Calculated properties

In4Ga4As5Sb3 (space group #38), Sb-site Te (Te(Sb)) (site 2 of 2), 1 of 6 replaced; r2SCAN (remark: doubtful); substitutional energy 0.09 eV
Ca3Cu4 (space group R-3), Fe substituting for Cu (site 1 of 3), 1 in 16; MACE-MPA-0 (machine-learned potential); substitutional energy 1.49 eV
stannite Cu2CdSnS4 (space group I-42m), Pd substituting for Sn, 1 in 4; HSE06 (remark: doubtful: it includes the strain energy of another functional's geometry); substitutional energy 2.91 eV
Zr2ZnAl (space group #139), Al-site Pb (Pb(Al)), 1 of 8 replaced; PBEsol; substitutional energy 0.53 eV